* Os3Pd4 (C2/m): PBEsol+DMFT calculated band gap 0.00 eV
* LiPO2 (P2_1/m): HSE06+D3 calculated band gap 4.74 eV
* ordered PbCdS1.5Te0.5 (P4mm): DFT-HSE06 calculated band gap 0.57 eV
* Nb2WReSe8 (Pmm2): N12 calculated band gap 0.00 eV
* TiNi4Zn2Ge (P4/mmm), P4/mmm order with 100% unlike pairs: r²SCAN+rVV10 calculated band gap 0.00 eV
* TaCu6Al5 (Cmmm): DFT-HSE06 calculated band gap 0.00 eV
* CdZnO2 (I-42d): DFT-HSE06 calculated band gap 1.44 eV
* LaYNi4Ga2 (P-6m2), +3.6% biaxial strain in (0001), no Poisson relaxation: DFT-HSE06 calculated band gap 0.00 eV
* hexagonal close-packed aluminium, under +1.8% shear between [0001] and [11-20]: WC calculated band gap 0.00 eV; vs lab value: unstrained Al (phase not stated): band gap 0 eV (a metal, no gap)
* Sr2Nb2O7 (Cmc21), -4.5% biaxial strain in the (001) plane, other dimensions held: DFT-HSE06 calculated band gap 4.41 eV; vs lab value: unstrained Sr2Nb2O7 (layered perovskite, Cmc21): band gap 3.9 eV
* ZrVCu2Pb4 (P4mm): DFT-r2SCAN calculated band gap 0.00 eV
* Pb4CdS2Se3 (R3m): HLE16 calculated band gap 1.52 eV